Simulation summary

Calculations on tetragonal intermetallic TiTaNbCo₉ (space group P4mm) (+2% isotropic strain within the (001) plane) with PW91 yield a density of states N(E) averaged over approximately E_F ± 0.4 eV of 1.254 states/eV per atom, an E_strained − E_unstrained of 9.534 meV/atom and an average in-plane normal stress (+ tensile, − compressive) of 6.092 GPa.